formula  case  functional  remark  result
low-density amorphous structure of InGaZnO4 at 4.75 grams per cubic centimetre  O atom (neighbours Ga at 1.85 Å (which has 4 O), In at 2.11 Å (5 O), In at 2.12 Å (6 O)), defect-free, melt-quenched sample 8, broadened by 1 eV, energy scale aligned to the experimental peak of ZnO  r2SCAN with half a core hole  such values missed their lab check; a learned potential made the glass  O K-edge onset energy (σ = 0.25 Mb) 531.69 eV; normalized first moment of the O K-edge XAS spectrum over 528–548 eV 538.77 eV; X-ray absorption peak energy Ep (O K edge, 1st of 2 peaks) 533.5 eV; O K-edge XAS peak position (peak 2 of 2) 536.6 eV
amorphous In-Ga-Zn oxide (In:Ga:Zn = 2:1:2)  O atom (neighbours Ga at 1.95 Å (which has 4 O), Ga at 1.99 Å (4 O), Zn at 2.11 Å (5 O), In at 2.33 Å (5 O); 1.64 Å from the defect) at an O vacancy (charge +2; the missing O was bonded to 2 In, 1 Ga and 1 Zn; nearest metals Ga at 1.6 Å, Zn at 1.9 Å, In at 2.5 Å, In at 2.7 Å and In at 3.3 Å), 1 eV broadening, energy scale calibrated to ZnO's measured peak  r2SCAN with half a core hole  such values missed their lab check; a learned potential made the glass; includes a lasting rearrangement of the glass  O K-edge onset energy (σ = 0.25 Mb) 531.67 eV; normalized first moment of the O K-edge XAS spectrum over 528–548 eV 538.75 eV; X-ray absorption peak energy Ep (O K edge, 1st of 2 peaks) 533.7 eV; O K-edge XAS peak position (peak 2 of 2) 545.3 eV
amorphous oxide of In and Ga in the atomic ratio 1:2  O atom (neighbours Ga at 1.85 Å (which has 5 O), Ga at 1.85 Å (4 O), Ga at 1.98 Å (5 O)), defect-free, melt-quenched sample 2, broadened by 1 eV, energy scale aligned to the experimental peak of ZnO  r2SCAN with half a core hole  such values missed their lab check; a learned potential made the glass  O K-edge onset energy (σ = 0.25 Mb) 533.05 eV; normalized first moment of the O K-edge XAS spectrum over 528–548 eV 539.21 eV; X-ray absorption peak energy Ep (O K edge, 1st of 3 peaks) 537.2 eV; O K-edge XAS peak position (peak 2 of 3) 540.8 eV; E_peak (O K-edge absorption, peak 3 of 3) 546.8 eV
amorphous Ga-Zn oxide (Ga:Zn = 1:5)  O atom (of those within 4 Å) whose 1s level changes most at an O vacancy (charge 0)  r2SCAN with a full core hole  such values missed their lab check; a learned potential made the glass; some sites include a lasting rearrangement of the glass  mean O K-edge absorption onset over 28 sites (cross-section threshold 0.25 Mb, 1 eV broadening, calibrated to the measured ZnO peak) 531.90 eV; lowest O K-edge XAS onset energy among 28 sites (at a cross section of 0.25 Mb, broadened by 1 eV, aligned to the experimental ZnO peak) 531.16 eV; onset energy E_onset of the O K absorption edge at 0.25 Mb (largest of 28 site values, 1 eV broadening, calibrated against the measured ZnO peak) 532.68 eV; variability (1 SD) of the O K-edge absorption threshold across 28 sites 0.38 eV; mean E_onset at the O K edge (8 sites bonded to 1 Ga + 2 Zn, threshold 0.25 Mb, broadening 1 eV, calibrated to expt. ZnO peak) 531.86 eV; mean E_onset at the O K edge (6 sites bonded to 1 Ga + 3 Zn, threshold 0.25 Mb, broadening 1 eV, calibrated to expt. ZnO peak) 532.26 eV
amorphous oxide of In and Ga in the atomic ratio 2:1  O atom (neighbours Ga at 1.80 Å (which has 4 O), Ga at 1.82 Å (4 O), In at 2.20 Å (6 O); 2.54 Å from the defect) at an O vacancy (charge +2; the missing O was bonded to 1 In and 2 Ga; nearest metals Ga at 2.6 Å, In at 2.7 Å, In at 2.9 Å, Ga at 2.9 Å and Ga at 3.5 Å), spectrum broadened by 1 eV, photon energies calibrated using the experimental ZnO peak  r2SCAN with half a core hole  such values missed their lab check; a learned potential made the glass; includes a lasting rearrangement of the glass  O K-edge onset energy (σ = 0.25 Mb) 532.40 eV; normalized first moment of the O K-edge XAS spectrum over 528–548 eV 539.24 eV; X-ray absorption peak energy Ep (O K edge, 1st of 3 peaks) 535.1 eV; O K-edge XAS peak position (peak 2 of 3) 537.2 eV; E_peak (O K-edge absorption, peak 3 of 3) 539.2 eV
amorphous oxide with a metal composition of In:Ga:Zn = 3:2:1  mean spectrum of 8 random O atoms, defect-free, melt-quenched sample 5, broadened by 1 eV, energy scale aligned to the experimental peak of ZnO  r2SCAN with a full core hole  such values missed their lab check; a learned potential made the glass  O K-edge onset energy (σ = 0.25 Mb) 531.93 eV; normalized first moment of the O K-edge XAS spectrum over 528–548 eV 538.38 eV; photon energy hν of the single maximum in the O K-edge photoabsorption cross-section 534.1 eV
amorphous In-Ga-Zn oxide (In:Ga:Zn = 2:2:1)  O atom (neighbours Ga at 1.79 Å (which has 4 O), In at 2.16 Å (5 O), In at 2.21 Å (5 O)), defect-free, quenched sample 5, 1 eV broadening, energy scale calibrated to ZnO's measured peak  r2SCAN with half a core hole  such values missed their lab check; a learned potential made the glass  O K-edge onset energy (σ = 0.25 Mb) 531.43 eV; normalized first moment of the O K-edge XAS spectrum over 528–548 eV 538.61 eV; X-ray absorption peak energy Ep (O K edge, 1st of 2 peaks) 536.5 eV; O K-edge XAS peak position (peak 2 of 2) 538.8 eV
amorphous oxide with a metal composition of In:Ga:Zn = 3:1:1  O atom (neighbours In at 2.13 Å (which has 5 O), In at 2.13 Å (6 O), In at 2.14 Å (6 O), In at 2.35 Å (5 O)), defect-free, melt-quenched sample 8, broadened by 1 eV, energy scale aligned to the experimental peak of ZnO  r2SCAN with half a core hole  such values missed their lab check; a learned potential made the glass  O K-edge onset energy (σ = 0.25 Mb) 531.64 eV; normalized first moment of the O K-edge XAS spectrum over 528–548 eV 538.38 eV; X-ray absorption peak energy Ep (O K edge, 1st of 3 peaks) 533.3 eV; O K-edge XAS peak position (peak 2 of 3) 538.4 eV; E_peak (O K-edge absorption, peak 3 of 3) 539.8 eV
amorphous oxide of In and Zn in the atomic ratio 5:1  O atom (of a hydroxyl; neighbours In at 2.24 Å (which has 6 O), In at 2.37 Å (6 O), In at 2.46 Å (6 O); H at 0.971 Å; 0.97 Å from the defect) at interstitial H (charge +1; as a hydroxyl; nearest metals In at 2.7 Å, Zn at 2.7 Å, In at 2.8 Å, In at 2.9 Å and In at 3.2 Å), spectrum broadened by 1 eV, photon energies calibrated using the experimental ZnO peak  LAK with a full core hole on r2SCAN geometries  such values missed their lab check; a learned potential made the glass; includes a lasting rearrangement of the glass  O K-edge onset energy (σ = 0.25 Mb) 532.98 eV; normalized first moment of the O K-edge XAS spectrum over 528–548 eV 538.84 eV; X-ray absorption peak energy Ep (O K edge, 1st of 2 peaks) 535.2 eV; O K-edge XAS peak position (peak 2 of 2) 539.3 eV
amorphous oxide of Ga and Zn in the atomic ratio 1:1  O atom (neighbours Ga at 1.85 Å (which has 4 O), Ga at 1.96 Å (5 O), Zn at 2.01 Å (4 O), Ga at 2.18 Å (5 O)), defect-free, melt-quenched sample 5, broadened by 1 eV, energy scale aligned to the experimental peak of ZnO  r2SCAN with a full core hole  such values missed their lab check; a learned potential made the glass  O K-edge onset energy (σ = 0.25 Mb) 532.73 eV; normalized first moment of the O K-edge XAS spectrum over 528–548 eV 538.82 eV; X-ray absorption peak energy Ep (O K edge, 1st of 3 peaks) 534.9 eV; O K-edge XAS peak position (peak 2 of 3) 540.0 eV; E_peak (O K-edge absorption, peak 3 of 3) 544.0 eV
amorphous oxide of Ga and Zn in the atomic ratio 5:1  O atom (neighbours Ga at 1.84 Å (which has 4 O), Ga at 1.91 Å (5 O), Ga at 2.03 Å (5 O)), defect-free, melt-quenched sample 4, broadened by 1 eV, energy scale aligned to the experimental peak of ZnO  r2SCAN with half a core hole  such values missed their lab check; a learned potential made the glass  O K-edge onset energy (σ = 0.25 Mb) 532.66 eV; normalized first moment of the O K-edge XAS spectrum over 528–548 eV 539.15 eV; X-ray absorption peak energy Ep (O K edge, 1st of 2 peaks) 535.2 eV; O K-edge XAS peak position (peak 2 of 2) 541.0 eV
non-crystalline Ga2O3  O atom (neighbours Ga at 1.87 Å (which has 4 O), Ga at 1.91 Å (4 O), Ga at 1.92 Å (3 O); 3.22 Å from the defect) at an O vacancy (charge 0; the missing O was bonded to 3 Ga; nearest metals Ga at 1.4 Å, Ga at 1.7 Å, Ga at 2.5 Å, Ga at 3.3 Å and Ga at 3.4 Å), spectrum broadened by 1 eV, photon energies calibrated using the experimental ZnO peak  r2SCAN with a full core hole  such values missed their lab check; a learned potential made the glass  O K-edge onset energy (σ = 0.25 Mb) 532.52 eV; normalized first moment of the O K-edge XAS spectrum over 528–548 eV 538.88 eV; X-ray absorption peak energy Ep (O K edge, 1st of 3 peaks) 534.0 eV; O K-edge XAS peak position (peak 2 of 3) 538.0 eV; E_peak (O K-edge absorption, peak 3 of 3) 546.3 eV
amorphous oxide of In and Zn in the atomic ratio 1:2  O atom (of a hydroxyl; neighbours Zn at 1.92 Å (which has 4 O), Zn at 2.02 Å (4 O), In at 2.34 Å (6 O); H at 1.031 Å; 1.03 Å from the defect) at interstitial H (charge +1; as a hydroxyl; nearest metals Zn at 2.3 Å, Zn at 2.4 Å, Zn at 2.5 Å, In at 2.6 Å and Zn at 2.7 Å), spectrum broadened by 1 eV, photon energies calibrated using the experimental ZnO peak  r2SCAN with half a core hole  such values missed their lab check; a learned potential made the glass; includes a lasting rearrangement of the glass  O K-edge onset energy (σ = 0.25 Mb) 533.47 eV; normalized first moment of the O K-edge XAS spectrum over 528–548 eV 540.07 eV; X-ray absorption peak energy Ep (O K edge, 1st of 2 peaks) 536.0 eV; O K-edge XAS peak position (peak 2 of 2) 541.1 eV
amorphous oxide with a metal composition of In:Ga:Zn = 2:1:1  O atom (neighbours Zn at 2.05 Å (which has 4 O), In at 2.15 Å (6 O), In at 2.17 Å (6 O), In at 2.20 Å (3 O); 3.39 Å from the defect) at an O vacancy (charge 0; the missing O was bonded to 1 In and 2 Ga; nearest metals In at 1.5 Å, Ga at 1.7 Å, Ga at 2.8 Å, Zn at 3.2 Å and Zn at 3.3 Å), spectrum broadened by 1 eV, photon energies calibrated using the experimental ZnO peak  LAK with a full core hole on r2SCAN geometries  such values missed their lab check; a learned potential made the glass  O K-edge onset energy (σ = 0.25 Mb) 531.50 eV; normalized first moment of the O K-edge XAS spectrum over 528–548 eV 538.22 eV; X-ray absorption peak energy Ep (O K edge, 1st of 4 peaks) 533.8 eV; O K-edge XAS peak position (peak 2 of 4) 537.2 eV; E_peak (O K-edge absorption, peak 3 of 4) 541.2 eV; X-ray absorption peak energy Ep (O K edge, 4th of 4 peaks) 546.4 eV
amorphous oxide of Ga and Zn in the atomic ratio 2:1  mean spectrum of 8 random O atoms, defect-free, melt-quenched sample 3, broadened by 1 eV, energy scale aligned to the experimental peak of ZnO  r2SCAN with a full core hole  such values missed their lab check; a learned potential made the glass  O K-edge onset energy (σ = 0.25 Mb) 532.64 eV; normalized first moment of the O K-edge XAS spectrum over 528–548 eV 538.80 eV; photon energy hν of the single maximum in the O K-edge photoabsorption cross-section 534.9 eV
amorphous oxide of In and Ga in the atomic ratio 1:5  O atom (neighbours Ga at 1.81 Å (which has 4 O), Ga at 1.84 Å (4 O), Ga at 2.06 Å (6 O)), defect-free, melt-quenched sample 3, broadened by 1 eV, energy scale aligned to the experimental peak of ZnO  LAK with a full core hole on r2SCAN geometries  such values missed their lab check; a learned potential made the glass  O K-edge onset energy (σ = 0.25 Mb) 532.64 eV; normalized first moment of the O K-edge XAS spectrum over 528–548 eV 538.87 eV; X-ray absorption peak energy Ep (O K edge, 1st of 2 peaks) 535.7 eV; O K-edge XAS peak position (peak 2 of 2) 539.2 eV